When the reaction of adsorbed Al(CH3)2 with adsorbed MoOF4 to form adsorbed Al(CH3)2F and MoOF3 on Mo(110) is calculated with harmonic transition-state theory on optB88-vdW//rev-vdW-DF2 (remark: the same calculation in rev-vdW-DF2 missed its lab check on barriers; only an estimate, as no saddle converged), the log10 of the forward rate coefficient in s⁻¹ per surface site at 200 °C, for unit coverages of the reactants is 12.0, the log10 of the forward rate coefficient in s⁻¹ per surface site at 300 °C, for unit coverages of the reactants is 12.1 and the log10 of the forward rate coefficient in s⁻¹ per surface site at 400 °C, for unit coverages of the reactants is 12.2. We ran ωB97M-V/SMD//B3LYP-D4 with 12 explicit outer waters on the aqueous-phase deprotonation reaction [Fe(C5H7O2)(H2O)4]²⁺ → [Fe(C5H7O2)(OH)(H2O)3]⁺ + H⁺ (ligand, in any protonation state: acetylacetonate) (remark: this method missed its lab check; the method's mean absolute error on like measurements is 1.6 log units) and found that its −log₁₀ Ka (T = 25 °C) is 4.4 and its standard molar Gibbs energy of reaction at 25 °C is 25.0 kJ/mol. When the Ni(CH3N(CH2)CH2CH2N(CH3)CH3)Cl2 surface species on the Al/Ni-terminated (110) facet of NiAl is calculated with r2SCAN+rVV10//rev-vdW-DF2 (remark: the same calculation in rev-vdW-DF2 missed its lab check; some starts fell apart, so it may be short-lived), the formation energy relative to Ni(s), CH4(g), NH3(g), HCl(g) and H2(g) is 3.99 eV. We ran DFT-PBEsol on an anatase TiO2 supercell of 16 formula units with 1 Ga substituting for Ti and 1 Cl for O (most stable configuration found, fully relaxed cell, P1 symmetry, ideal anatase axes with a ≤ b) (remark: the same calculation in r2SCAN+rVV10 missed its lab check; the cell is polar, so this may be a frozen ferroelectric's response) and found that its soft-mode frequency along the a axis is 242 cm^-1, its soft-mode frequency (E ∥ b) is 232 cm^-1, its soft TO mode frequency for E ∥ c is 312 cm^-1, its relative contribution of the soft mode to the lattice dielectric constant along a is 0.23, its soft-mode share of the b-axis lattice permittivity is 0.46 and its soft-mode fraction of the ionic dielectric constant along c is 0.24. We ran B2GP-PLYP-D3(BJ)//ωB97X-D3(BJ) on the gas-phase dissociation CF2=CFCH=CH2 → CH2CHCCF2 + F (parent molecule: 1,1,2-trifluoro-1,3-butadiene) (remark: not checked against measurements) and found that its bond dissociation energy (BDE) at 0 K is 4.80 eV. When an isolated pair of neutral Cu and Y atoms (lowest electronic state found, classical scattering by the repulsive part of the potential, by centre-of-mass energy) is calculated with scalar-relativistic MP2 (remark: not checked against measurements; less sure, as one determinant describes the pair poorly), the momentum-transfer cross section at 100 eV is 3.83 Å², the momentum-transfer cross section at 300 eV is 2.42 Å², the momentum-transfer cross section at 1000 eV is 1.38 Å² and the momentum-transfer cross section at 3000 eV is 0.727 Å². We ran r2SCAN + one-dimensional multiphonon theory with HSE06 coupling on the point defect Mo_Ga in wurtzite gallium nitride (spin magnetic moments of 1 and 2 μB in charge states +2 and +1, respectively) (remark: other routes probably dominate; such values missed their lab check badly, and real capture can be far faster) and found that its σn(T = 300 K) for direct multiphonon capture of an electron at a defect of charge +2 is 1.1e-18 cm² and its hole capture cross-section σp at 300 K via direct multiphonon emission, defect charge q = +1 before capture is 3.8e-21 cm². When Al/V co-doped tetragonal HfO2 (P42/nmc) with 6.25% Al and 6.25% V on the cation sites (cell and ions relaxed to zero stress, single Hf28Al2V2O64 SQS cell) is calculated with r2SCAN+rVV10 (remark: the tetragonal cell is distorted, and is tetragonal only on average), the volumetric mass density is 9.749 g/cm3 and the ω_eff of the polar phonons is 250 cm^-1. When a Zn atom (with a share of the trapped electrons; neighbours O at 1.96, 2.00 and 2.15 Å; nearest metal Zn at 2.60 Å; 1.76 Å from the defect) at an O vacancy holding one H (charge -1; as H on metal; the missing O was bonded to 1 In and 3 Zn; nearest metals Zn at 1.5 Å, Zn at 1.8 Å, In at 2.0 Å, Zn at 2.5 Å and Zn at 3.1 Å) in amorphous indium zinc oxide with an atomic In:Zn ratio of 1:3 is calculated with LAK ΔSCF on r2SCAN geometries (remark: not checked against measurements; a learned potential made the glass; it may ionize in a larger cell; metals trap two of the electrons, and in HSE06 such forms are almost never as stable as charge +1; without the cell's charged background, about 0.2 eV higher per unit of positive charge), the Zn 2p core-level binding energy shift relative to the Zn average in the defect-free film is 0.12 eV. We ran DFT-r2SCAN on 4H-SiC (P63mc) doped with 7.6×10²⁰ cm⁻³ B (1.56% of the Si sublattice) (r2SCAN cell dimensions of the dopant-free crystal, periodic neutral dopants, h site 4-fold coordinated by C, local point group 3m, spin-orbit effects excluded) (remark: not checked against measurements; another form is close in energy, and other methods may prefer it) and found that its doped-to-undoped band velocity ratio at the Fermi surface, corrected for supercell band folding is 1, its spectral weight of the unfolded band at the Fermi surface is 88 %, its relative B weight in the band's Fermi-surface states is 1.4 % and its fraction of the band on the replaced host atom prior to doping, at the Fermi surface is 0.4 %. We ran optB86b-vdW on an antiparallel bilayer of H-MoTe2 in AbA CbC stacking (atomic planes listed from the bottom, A/B/C for anions and a/b/c for cations) (remark: not checked against measurements) and found that its valence band edge referenced to the upper vacuum level is -5.039 eV and its EC − E_vac,top is -3.967 eV. We ran r2SCAN with semicore states on an O atom (bonded to 1 In, 1 Ga and 1 Zn at 1.83 to 2.10 Å) in amorphous InGaZnO4 quenched at 270 K/ps (pristine structure from quench run 1) (remark: such values missed their lab check; a learned potential made the glass; the sign means little, as η is near 1) and found that its ¹⁷O C_Q is -2.41 MHz. We ran ωB97M-V//ωB97X-D3(BJ) on OH⁻ loss from RhO(OH)⁻ to form RhO in the gas phase (remark: not checked against measurements) and found that its ΔE_diss(0 K) is 3.67 eV. We ran DFT-r2SCAN on Sb substituting for Ge at the 30° Shockley partial in germanium (Fd-3m) (Burgers vector 1/6⟨112⟩, line along ⟨110⟩, glide plane (111), core structure: glide set, with its core atoms paired along the line, one defect per 16.1 Å of line) (remark: this method missed its lab check in Si) and found that its binding energy to the dislocation in charge state +1 (positive = attractive) is 0.19 eV. When an O atom (bonded to 3 In and 1 Zn; 2.07 Å from the defect) at an O vacancy holding one H (charge +1; as H on metal; the missing O was bonded to 3 In and 1 Zn; nearest metals Zn at 1.9 Å, In at 2.2 Å, In at 2.3 Å, In at 2.7 Å and Zn at 3.6 Å) in amorphous In-Ga-Zn-O (In:Ga:Zn = 1:1:2) is calculated with DFT-r2SCAN (remark: such values missed their lab check; a learned potential made the glass; includes a lasting rearrangement of the glass), the ¹⁷O C_Q is 2.83 MHz and the asymmetry parameter η of the electric field gradient tensor is 0.41. When SnEt4 adsorbed on hydroxylated α-Al2O3(0001), with 15.3 bridging OH per nm² (non-dissociative adsorption, θ = 0.73 nm⁻²) is calculated with HSE06-D3//r2SCAN+rVV10 (remark: not checked against measurements), the binding energy to the surface (negative if bound) is -0.91 eV. We ran r2SCAN+rVV10//rev-vdW-DF2 on the reaction Mo(NH2)(Cp)* → MoCp(NH)* + H* on Mo/N-terminated β-Mo2N(001) (remark: the same calculation in rev-vdW-DF2 missed its lab check) and found that its Ea from the adsorbed reactant is 1.04 eV. When a freestanding (111) thin film (t = 1.18 nm) of scandium trialuminide (Pm-3m) (5 atomic planes, ordered array of 3.5 N adatoms per nm² on the upper surface, at 300 K, current flow in the [10-1] direction, resolved by projecting onto atom-centered spheres) is calculated with DFT-r2SCAN, the proportion of the total ballistic conductance G_bal in the nitrogen adlayer is 3.2 %, the fraction of the ballistic conductance carried by layer 1 from the top (Al/Sc) is 14.4 %, the fraction of the ballistic conductance carried by layer 2 from the top (Al/Sc) is 18.4 %, the fraction of the ballistic conductance carried by layer 3 from the top (Al/Sc) is 17.4 %, the fraction of the ballistic conductance carried by layer 4 from the top (Al/Sc) is 21.4 % and the fraction of the ballistic conductance carried by layer 5 from the top (Al/Sc) is 25.1 %. When Ca on In's site in bixbyite In2O3 (Ia-3) (charge +1, spin 1, on the In site with 6 O at a mean 2.18 Å, about Ci symmetry, nucleus: O with 4 In at 2.12 to 2.25 Å, 2.73 Å from the atom with the most spin, mean of 2 alike) is calculated with r2SCAN on HSE06 geometries (remark: a lower, rearranged state exists), the oxygen-17 quadrupole coupling constant (QCC) is -2.42 MHz and the local spin population from Voronoi analysis is 0.099 electrons. We ran ωB97M-V//ωB97X-D3(BJ) on the gas-phase reaction MoHF⁻ → MoH⁻ + F (remark: not checked against measurements; a ground state's spin is unsure) and found that its ΔE_diss(0 K) is 5.77 eV. When single Pb atom on suspended single-layer 1H-WS2 with one V_S in the top face (transition state for permeation through the layer) is calculated with r2SCAN+rVV10, the sheet deformation energy is 8.56 eV. We ran DLPNO-CCSD(T)/CBS//B3LYP-D4 plus ωB97M-V/SMD solvation with no outer waters and a literature proton hydration energy on the aqueous equilibrium [GeCl(OH)3] + Cl⁻ + H⁺ ⇌ [GeCl2(OH)2(H2O)] (remark: not checked against measurements, and ωB97M-V/SMD's mean absolute error on binding constants is 8.1 log units) and found that its log K at 25 °C is -0.2. We ran optB88-vdW on rev-vdW-DF2 geometries on an ordered monolayer of the phosphonic acid C11H25O3P (R-PO(OH)2 → RPO3H* + ½ H2, R = undecyl) on clean Co(0001) (3.17 molecules/nm², 1 per cell) (remark: not checked against measurements) and found that its grafting energy per molecule from the vapour onto the ungrafted surface (favourable when negative) is -2.95 eV. When Ti-substituted InGaZnO4 (R3m, 11.1% of the Zn sublattice, 1.4×10²¹ cm⁻³) (gallium and zinc occupying different crystal layers, neutral dopant superlattice, r2SCAN cell parameters of the undoped host, SOC excluded) is calculated with HSE06 on r2SCAN geometries (remark: not checked against measurements), the total magnetic moment per dopant is 1 μB, the Ti local moment is 0.88 μB and the local magnetic moment on the neighbors of Ti is -0.01 μB.